Computed values

DFT-r2SCAN run on Sb-doped Σ5 (210)[001] symmetric tilt grain boundary of bcc Mo, replacing Mo at the grain-boundary plane, solute density 1/0.89 nm⁻² (remark: this method missed its lab check) finished: ΔE_seg (bulk Mo substitutional reference, negative = exothermic segregation) = -0.68 eV